Simulation summary

compound	system	functional	remark	1 - p (0 for a specular surface)	surface-scattering contribution to the resistivity–thickness product per surface, thick-film limit [μΩ cm nm]
face-centered cubic Ir(100) with randomly deposited, annealed O at an areal density of 14.4 atoms/nm²	average of 2 samples, 118 Å² surface supercell	r²SCAN + Boltzmann transport	this method missed its lab check	0.772	5.72